[HSE06] O_2Ge≡Si• near the interface of SiO2 on Ge(001), 1.1 Å into the amorphous SiO2 from interface 2, total charge 0, reaction: Si• + NH3 → Si-NH2 + H (remark: one path at one site in one model; the bonds that change differ from those named; the released atom ends up bonded, not free; an end point may not be fully relaxed; the path dips below its end; the products have a lower arrangement; not checked against measurements): final-state energy relative to the isolated neutral dangling bond and gas-phase NH3 = 0.06 eV